First-principles data

zirconium titanium carbide (Zr₂TiC₂) (C2/m) by DFT (r2SCAN) → energy above competing phases 43 meV/atom, cohesive energy 7.11 eV/atom, states at Fermi level 0.42 per eV per atom
Rb3Au2Br (P4/mmm) by DFT (r2SCAN) (remark: with spin-orbit coupling) → energy above competing phases 43 meV/atom
sodium praseodymium telluride (NaPrTe₂) (R-3m) by r²SCAN+rVV10 → energy above competing phases -68 meV/atom
B1 lutetium monotelluride by DFT (r2SCAN) (remark: with spin-orbit coupling) → energy above competing phases 92 meV/atom